r²SCAN predicts that LaFeNi2 (R-3m) has an electron occupation of the 3d subshell per nickel atom of 8.8 and a nickel 3d band centre (filled states only, Fermi level at zero) of -2.04 eV.
r²SCAN gives intermetallic MgZrNiPt (F-43m, cubic) a Fermi-level density of states of 0.45 per eV per atom.